Crystal	Case	Method	Remark	Harmonic wavenumber (intensity-weighted mean) [cm-1]
α-cristobalite SiO2(101) surface with 4.9 single silanol groups per nm²	band of the rock of CH3 bonded to N (the 2nd highest in wavenumber of 3 such; 3 modes per cell) at the reacting site after the step B-O-H* + Hf(NMe2)4 → B-O-Hf(NMe2)3* + HNMe2 (earlier: BCl3 binds at O-H and loses Cl as HCl, then H2O replaces the grafted group's Cl with OH, releasing HCl (twice)), 1.6 nm² per periodic cell	rev-vdW-DF2	such values missed their lab check in r2SCAN+rVV10; the product may have lower forms	1117